First-principles data

Crystal & System & Functional & Remark & Principal ²⁹Si hyperfine value (smallest in size) [MHz] & Principal ²⁹Si hyperfine value (middle in size) [MHz] & Principal ²⁹Si hyperfine value (largest in size) [MHz] \\
\hline
diamond cubic Si & interstitial Fe atom, charge 0, spin 1, about Td symmetry, nucleus: Si with 4 Si at 2.34 to 2.36 Å, 4.74 Å from the atom with the most spin, mean of 4 alike & HSE & the isotropic part lacks core polarization & 4.62 & 6.01 & 6.01 \\
4H-SiC & Zn-for-Si substitution, 4H polytype, charge +1, spin 3/2, on the hexagonal site of Si, about C3v symmetry, nucleus: Si with 4 C at 1.87 to 1.89 Å, 1.87 Å from the atom with the most spin, mean of 6 alike & HSE & the isotropic part lacks core polarization & 7.25 & 8.85 & 9.14 \\